First-principles data

DD-PBE0 on HSE06 geometries predicts that a C substitutional on O (C_O) in quartz (silica) (space group P3₂21) (charge +1, spin 1/2, about C1 symmetry, nucleus: O with 2 Si at 1.60 to 1.61 Å, 2.63 Å from the atom with the most spin) (remark: this charge is never the stable one) has a Fermi contact hyperfine coupling a_iso of ¹⁷O of -25.0 MHz, a uniaxial hyperfine constant b of the oxygen-17 nucleus (A∥ = a + 2b) of -2.67 MHz, an electric quadrupole interaction constant eQV_zz/h of O-17 of -4.48 MHz and a net unpaired spin inside the atomic Voronoi polyhedron of 0.020 electrons.
r2SCAN on HSE06 geometries predicts that Au on Hf's site in monoclinic HfO2 (space group P21/c) (charge -2, spin 1/2, about C1 symmetry, nucleus: O with 3 Hf at 2.08 to 2.22 Å and 1 Au at 2.09 Å, 2.09 Å from the atom with the most spin) (remark: in a test radical the isotropic part was over 25% off the all-electron value) has a Fermi contact hyperfine coupling a_iso of ¹⁷O of -50.3 MHz and a uniaxial hyperfine constant b of the oxygen-17 nucleus (A∥ = a + 2b) of -12.8 MHz.
r2SCAN on HSE06 geometries predicts that Si on Al's site in alpha-Al2O3 (space group R-3c) (charge 0, spin 1/2, about C3 symmetry, nucleus: O with 4 Al at 1.86 to 1.98 Å, 4.15 Å from the atom with the most spin, mean of 3 alike) (remark: this charge is never the stable one; in a test radical the isotropic part was over 25% off the all-electron value) has a Fermi contact hyperfine coupling a_iso of ¹⁷O of -7.53 MHz and a uniaxial hyperfine constant b of the oxygen-17 nucleus (A∥ = a + 2b) of -0.48 MHz.